Task: estimate the r2SCAN+rVV10 result for C11H8ClN3O (P-1).
Answer: electron density-of-states effective mass 8.0 mₑ, effective conduction band density of states (300 K) 5.7e+20 cm⁻³, energy distance from the lowest conduction band to the next 0.08 eV, effective mass of holes 4.4 mₑ, m_h* (DOS) 5.2 mₑ and effective density of states for holes at room temperature 3e+20 cm⁻³

Q: What does r2SCAN+U give for triclinic MgNi2Fe3Sb(PO4)6 (P1, #1)?
A: The electron density-of-states effective mass is 19 mₑ, the effective conduction band density of states (300 K) is 2e+21 cm⁻³, the spacing of the two lowest conduction bands in the spin channel of the CBM is 0.03 eV, the opposite-spin CB edge relative to the overall CB minimum is 0.04 eV, the m_h* (DOS) is 19 mₑ and the effective density of states for holes at room temperature is 2.1e+21 cm⁻³.